First-principles data

GaB3N2P2, 2D sheet by hybrid DFT (HSE06) (remark: doubtful) -> ionisation energy 5.79 eV
BaAuZn2Pb (I4mm) by MACE-MPA-0 (machine-learned potential) -> bulk elastic modulus 40 GPa
Ca6SnSiO2 (P4/mmm) by DFT (PBEsol) -> bulk elastic modulus 63 GPa
SnZn5Te6 (P3m1) by SevenNet-l3i5 (machine-learned potential) -> c11 59.35 GPa, c12 33.71 GPa, c13 24.52 GPa, c33 73.35 GPa, c44 -7.05 GPa
CdMg4SeTe4 (Imm2) by SevenNet-l3i5 (machine-learned potential) -> atomic volume 33.4 Å3/atom
FeCo2Te4 (C2/m) by PET-OMat-S (machine-learned potential) -> formation energy -0.12 eV atom⁻¹
Zr4CrN5 (R-3m), +1.2% [0001] uniaxial strain by DFT (PBEsol) -> unit-cell edge length a 3.172 Å, unit-cell parameter c 38.38 Å, density 7.253 g/cm3, average nearest-neighbor distance ⟨d_NN⟩ 2.217 Å, minimum distance from N to its nearest neighbors 2.115 Å, maximum distance from N to its first-shell neighbors 2.286 Å
Y3ScO6 (R3), +1.6% [0001] uniaxial strain by PET-OMAD-S (machine-learned potential) -> atomic volume 13.6 Å3/atom
HfTaNb2Ni4Si8 (I4mm), spins ferromagnetic by OFR2 -> magnetic moment 0.11 μB per atom
MoFe5 (P-62m) by TM (remark: doubtful) -> magnetic moment 0.23 μB per atom
TiCo2Ge (P4_2/mmc) by r²SCAN+rVV10 -> near-Fermi-level density of states (DOS, window half-width ≈ 0.4 eV) 0.395 states/eV per atom, spin polarisation near the Fermi level 78.87 %, maximum site-projected spin moment 1.189 Bohr magnetons
NbIrCo2 (Amm2), +2% uniaxial strain along [010] by SevenNet-0 (machine-learned potential) -> ΔE vs. the undeformed cell 2.510 meV/atom, uniaxial stress (tension positive) 3.006 GPa
Nb4Mo3Ni2 (P-3m1) by DFT (r2SCAN) -> density 9.144 g/cm3, average nearest-neighbor distance ⟨d_NN⟩ 2.650 Å, unit-cell edge length a 4.432 Å, unit-cell parameter c 8.292 Å, average nearest-neighbor distance at the 8-coordinate Ni site 2.725 Å
Ag3HfBr7 (Cm) by SevenNet-l3i5 (machine-learned potential) -> formation energy -0.90 eV atom⁻¹
Zr8Pt4Zn3Hg (Immm) by DFT (r2SCAN) -> near-Fermi-level density of states (DOS, window half-width ≈ 0.4 eV) 0.881 states/eV per atom
Pb2SeS3 (Pma2) by DFT (PBEsol) -> atomic volume 23.7 Å3/atom